Computed values

LuCu2O4(111) (space group C2/c) (terminated by Cu over O, from the bulk band edges) was studied in HSE, where its electron affinity equals 4.26 eV.
The (010) surface of MgCd2Se3 (space group Imm2) (ending in CdSe over MgSe, from the bulk band edges) was studied in r2SCAN+rVV10, where its electron affinity equals 4.67 eV.
Within r²SCAN, a neutral In vacancy in Zr2InN (space group P63/mmc) (In-rich) is found to have a formation energy without structural relaxation of 2.76 eV.
Within r²SCAN, the (0001) surface of ZrCo3B2 (space group P6/mmm) (ending in 3 Co over ZrB2) is found to have a workfunction of 4.92 eV.